Computed values

According to MACE-MPA-0 (machine-learned potential), NbMoRu2Co2 (P-6m2, no. 187) (1:1 superlattice) has a Voigt–Reuss–Hill shear modulus of 113.7 GPa, an E_VRH of 299.0 GPa, a maximum zone-centre vibrational frequency of the computational cell of 211.2 1/cm, a Poisson's ratio νH in the Hill approximation of 0.316, a polycrystalline longitudinal sound velocity of 6.405 km/s and a transverse sound velocity vt of the polycrystalline aggregate of 3.324 km/s.

According to PBEsol, Co4NiPt (Pmn21, no. 31) (2:2 superlattice) has a V/N of 11.3 Å³ per atom.

According to EAM (force field), Pt4NiCu3 (P4/mmm, no. 123) has a V/N of 12.7 Å³ per atom.

According to MACE-MPA-0 (machine-learned potential), BaSrFe2Co2P4 (C222, no. 21) (2:2 superlattice) has a V/N of 17.3 Å³ per atom.